First-principles data

HfNb3Mo2 [P4/mmm] by r²SCAN => interband ε2 (0.5 eV) 105, interband ε2 (0.75 eV) 59, interband ε2 (1 eV) 35, interband ε2 (1.25 eV) 34, interband ε2 (1.5 eV) 35, interband ε2 (2 eV) 32